Simulation summary

Formula, System, Functional, Remark, Result
"freestanding Hf0.5Zr0.5O2 membrane with (111) faces and 5 cation layers, derived from the monoclinic P21/c polymorph", "Hf and Zr in alternate planes, with 5 H2O taken up on each face per 49 Å² cell", r²SCAN+rVV10, not checked against measurements; some molecules are loosely bound and turn easily; sensitive to the arrangement of H, mean bond length of O bound to 3 cations (at the face with the higher vacuum level) 2.11 Å; mean Bader charge of O bound to 3 cations (at the face with the higher vacuum level) -1.31 e; mean bond length of O bound to 4 cations (at the face with the higher vacuum level) 2.18 Å; mean Bader charge of O bound to 4 cations (at the face with the higher vacuum level) -1.35 e; mean bond length of OH bound to 1 cation (at the face with the higher vacuum level) 2.14 Å; mean Bader charge of OH bound to 1 cation (at the face with the higher vacuum level) -0.69 e
freestanding (110)-oriented cubic fluorite CeO2 (Fm-3m) film 8 cation layers thick, with 2 H2O taken up on each face per 42 Å² cell, r²SCAN+rVV10, not checked against measurements, mean bond length of O bound to 3 cations (at the surface) 2.28 Å; mean Bader charge of O bound to 3 cations (at the surface) -1.14 e; mean bond length of OH bound to 1 cation (at the surface) 2.27 Å; mean Bader charge of OH bound to 1 cation (at the surface) -0.67 e; mean bond length of OH bound to 3 cations (at the surface) 2.51 Å; mean Bader charge of OH bound to 3 cations (at the surface) -0.66 e
polar o-phase (Pca21) ZrO2 (011) film with 10 layers of metal ions and vacuum on both sides, "polar axis c, bare, faces named by its polarization as cut", r²SCAN+rVV10, "not checked against measurements; the film left that phase as it relaxed, and what it became depends on the search", mean bond length of O bound to 3 cations (at the polarization's negative face) 2.16 Å; mean Bader charge of O bound to 3 cations (at the polarization's negative face) -1.32 e
free-standing (0001)-cut membrane of corundum-structured Ga2O3 (R-3c) comprising 6 cationic layers, "indexed on a 5.0 × 5.0 × 13.4 Å cell, with 1 H2O taken up on each face per 22 Å² cell", r²SCAN+rVV10, not checked against measurements, mean bond length of O bound to 3 cations (at the surface) 1.89 Å; mean Bader charge of O bound to 3 cations (at the surface) -1.30 e; mean bond length of OH bound to 1 cation (at the surface) 1.79 Å; mean Bader charge of OH bound to 1 cation (at the surface) -0.64 e; mean bond length of OH bound to 3 cations (at the surface) 2.05 Å; mean Bader charge of OH bound to 3 cations (at the surface) -0.65 e
"freestanding HfO2 membrane with (-101) faces and 8 cation layers, derived from the monoclinic P21/c polymorph", with 2 H2O taken up on each face per 35 Å² cell, r²SCAN+rVV10, not checked against measurements, mean bond length of O bound to 3 cations (at the surface) 2.09 Å; mean Bader charge of O bound to 3 cations (at the surface) -1.31 e; mean bond length of OH bound to 1 cation (at the surface) 2.00 Å; mean Bader charge of OH bound to 1 cation (at the surface) -0.68 e; mean bond length of OH bound to 2 cations (at the surface) 2.23 Å; mean Bader charge of OH bound to 2 cations (at the surface) -0.69 e
free-standing (0001)-cut membrane of corundum-structured Al2O3 (R-3c) comprising 8 cationic layers, "indexed on a 4.8 × 4.8 × 13.0 Å cell, with 1 × (O added as a peroxide) on each face per 20 Å² cell", r²SCAN+rVV10, not checked against measurements, mean bond length of O bound to 3 cations (at the surface) 1.79 Å; mean Bader charge of O bound to 3 cations (at the surface) -1.64 e; mean bond length of peroxide O bound to 1 cation (at the surface) 1.78 Å; mean Bader charge of peroxide O bound to 1 cation (at the surface) -0.68 e; mean bond length of peroxide O bound to 3 cations (at the surface) 1.88 Å; mean Bader charge of peroxide O bound to 3 cations (at the surface) -1.03 e
free-standing wurtzite (P6_3mc) ZnO(0001) slab with 6 cation layers, "2×2 cell, with 2 × (NH2⁻ added on the positive face and H⁺ added on the negative face) per 36 Å² cell", r²SCAN+rVV10, not checked against measurements, mean bond length of O bound to 3 cations (at the polarization's negative face) 1.89 Å; mean Bader charge of O bound to 3 cations (at the polarization's negative face) -1.25 e; mean bond length of OH bound to 3 cations (at the polarization's negative face) 2.05 Å; mean Bader charge of OH bound to 3 cations (at the polarization's negative face) -0.65 e